Tc$_2$MgLi$_2$O$_6$ [P2$_1$, no. 4] was studied in r2SCAN, where its crystal density equals 4.85 g/cm3 and its cohesive energy per atom equals 5.16 eV atom⁻¹.
Mn2Fe3NiGe2 [P-4m2] was studied in r2SCAN, where its crystal density equals 8.00 g/cm3, its cohesive energy per atom equals 4.17 eV atom⁻¹ and its N(E$_F$) equals 0.666 per eV per atom.
As measured, Ge0.25Se0.75 (alloy, amorphous) has a density of 4.35 g/cm³. GeSe$_3$ [Cc, no. 9] was studied in r2SCAN+rVV10, where its crystal density equals 4.20 g/cm3 and its cohesive energy per atom equals 3.22 eV atom⁻¹.
NiBaN [P4$_2$/mmc, no. 131] was studied in r2SCAN, where its crystal density equals 6.27 g/cm3, its energy above the convex hull of competing phases equals 79 meV per atom and its N(E$_F$) equals 0.43 per eV per atom.
Within r2SCAN, TiCa$_3$O$_5$ [Immm, no. 71] (no spin) is found to have a crystal density of 3.54 g/cm3 and a cohesive energy per atom of 6.03 eV atom⁻¹.
Al$_4$As$_2$Se$_3$ [Pc, no. 7] was studied in r2SCAN+rVV10, where its crystal density equals 3.80 g/cm3, its energy above the convex hull of competing phases equals 8 meV per atom and its cohesive energy per atom equals 4.06 eV atom⁻¹.
VSb$_2$Se$_7$ [P$\bar{1}$, no. 2] was studied in r2SCAN+rVV10, where its crystal density equals 5.40 g/cm3, its energy above the convex hull of competing phases equals 15 meV per atom, its cohesive energy per atom equals 3.33 eV atom⁻¹ and its N(E$_F$) equals 0.14 per eV per atom.
Within r2SCAN, PtLa$_2$Ge$_2$ [I4$_1$/amd, no. 141] is found to have a crystal density of 8.28 g/cm3, an energy above the convex hull of competing phases of 47 meV per atom, a cohesive energy per atom of 5.32 eV atom⁻¹ and a N(E$_F$) of 0.63 per eV per atom.